First-principles data

According to PBEsol, AgCuCdSiTe₄ in I-4, tetragonal has a volume of 28.8 Å³ per atom.

At the PBEsol level, AgIn5 in P4/mmm shows a ΔE_f of 0.00 eV per atom.

According to r²SCAN, ScInAl2N4 in C2/m (-0.8% biaxial strain in the (100) plane) has an energy relative to the unstrained structure of 2.461 meV per atom and an average of the two in-plane principal stresses (tension taken as positive) of -4.610 GPa.

At the HSE06 level, Mo₂Ge in I4/mcm, tetragonal shows a density of states N(E) averaged over approximately E_F ± 0.4 eV of 0.630 states/eV per atom and a highest Γ-point phonon frequency of the simulation cell of 345.7 cm^-1.

At the r²SCAN level, Zr4Hf4SiGe3 in I4mm shows a ΔE_f of -0.68 eV per atom.

At the mBEEF level, CaTaNO2 in I4/mcm shows a ΔE_f of -2.54 eV per atom.

At the r²SCAN+D3(BJ) level, Al₄AsBi₃ in P-43m, cubic shows a computed E_g (direct) of 0.378 eV.

According to SevenNet-l3i5+D3(BJ) (machine-learned potential), Ba₂PbF₆ in Immm, orthorhombic (under biaxial strain of -0.8% in the (010) plane) has a lowest q = 0 optical phonon frequency ν_opt (minus sign if imaginary) of 33.60 cm^-1.

According to PBEsol, cubic Ni₄N has a volume of 9.9 Å³ per atom.

At the r²SCAN level, ordered MgSe₀.₅Te₀.₅ in R-3m, rhombohedral (at 1 gigapascals) shows a cell parameter a of 4.014 angstrom, a lattice parameter c of 19.68 angstrom, a D_calc of 4.628 g/cm3, a ⟨d_NN⟩ of 2.809 angstrom, a min. Te–1NN distance of 2.905 angstrom and a longest center-to-vertex distance in the Te coordination polyhedron of 2.905 angstrom.

At the MS2 level, PbZn₃S₄ in P-43m, cubic shows a volume of 23.0 Å³ per atom.

According to r²SCAN, NbWMo₄ in Cmm2, orthorhombic has a cell parameter a of 3.171 angstrom, a cell parameter along the b axis of 4.496 angstrom, a lattice parameter c of 13.49 angstrom, a D_calc of 11.41 g/cm3 and a ⟨d_NN⟩ of 2.722 angstrom.

According to PET-OMAD-S (machine-learned potential), SnGeSSe in R3m (+4.5% biaxial strain in the (0001) plane) has a volume of 23.3 Å³ per atom.

According to PBE0, LaCoH6 in R-3m (-1.5% biaxial strain in the (0001) plane, other dimensions held) has a computed E_g of 3.81 eV.

At the r²SCAN+D3(BJ)-ATM+SOC level, AgAlSnTe₄ in I-4, tetragonal shows a volume of 33.2 Å³ per atom.

According to vdW-DF-C09, LaIrAs in I4₁md, tetragonal (under biaxial strain of -2% in the (100) plane) has a density of states N(E) averaged over approximately E_F ± 0.2 eV of 0.635 states/eV per atom.